Formula  Symmetry  Functional  Calculated density [g/cm³]  Energy above the convex hull of competing phases [meV atom⁻¹]  Cohesive energy [eV atom⁻¹]  Density of states at the Fermi level [per eV per atom]
Sc2Ge5  No. 63  DFT (r2SCAN)  5.36  111  4.32  0.45